formula  space group  system  functional  remark  energy relative to the Cmmm structure [meV/atom]
AgAl  R-3m, rhombohedral  starting from the R-3m structure  LAK  doubtful: it includes the strain energy of another functional's geometry  -83.78
Ta2O5  Cmmm, orthorhombic  starting from the P2/m structure  r2SCAN meta-GGA  -  0.00
RhCo3  Pm-3m, cubic  -  DFT (PBEsol)  doubtful: it includes the strain energy of another functional's geometry  -6.17
NbW  R-3m, rhombohedral  -  MACE-MPA-0 (machine-learned potential)  -  399.1
BiTaO4  I4_1/amd, tetragonal  -  PW91  -  -38.33
Mg3ZnO4  Pm-3m, cubic  -  r2SCAN meta-GGA  doubtful: it includes the strain energy of another functional's geometry  -0.41
MoMn  Pm-3m, cubic  -  LAK  doubtful: it includes the strain energy of another functional's geometry  226.2
TaW  Pm-3m  -  WC  doubtful: it includes the strain energy of another functional's geometry  -34.91
Nb2O5  Pmmn, orthorhombic  -  SevenNet-0 (machine-learned potential)  -  -20.20
RuNbO4  P21/c  -  AM05  doubtful: it includes the strain energy of another functional's geometry  -63.81
CoAg  Pm-3m, cubic  -  r2SCAN meta-GGA  doubtful: it includes the strain energy of another functional's geometry  149.5
RuFe  Pm-3m  -  DFT-LDA  doubtful: it includes the strain energy of another functional's geometry  -112.6
VSi  Amm2, orthorhombic  -  MACE-MPA-0 (machine-learned potential)  doubtful: it relaxed to a cell whose proportions differ from the given one's by over 8%  -3.38
WMn  Pm-3m, cubic  -  PW91  not the ground state; doubtful: it includes the strain energy of another functional's geometry  4.57
MnFe3  P-6m2, hexagonal  -  r2SCAN meta-GGA  doubtful: it includes the strain energy of another functional's geometry  435.7
VW  R-3m, rhombohedral  -  PET-OMat-S (machine-learned potential)  -  359.7